Hf5Mn4Fe [P4/mmm], (110) surface, 8.8 Å film / r2SCAN meta-GGA (remark: doubtful) / net magnetization: 1.07 μ_B/atom
Ba2ScBiO6 [R-3], N substituting for O, 1 in 18 / HSE06 hybrid DFT (remark: doubtful: it includes the strain energy of another functional's geometry) / substitution energy E_sub: 5.26 eV
NiCo2Pt [P3m1] / EAM (force field) / average volume per atom: 12.0 Å³ per atom
Sc6GaN7 [C2/m], N-site C (C_N) (site 4 of 4), site fraction 1/21 / r2SCAN meta-GGA / substitution energy E_sub: 4.21 eV